ilmenite-type CuVO3 (#148), substitutional antimony impurity at the copper site, 1/8 substitution
functional: r²SCAN
net spin magnetization integrated over the cell: 2 Bohr magnetons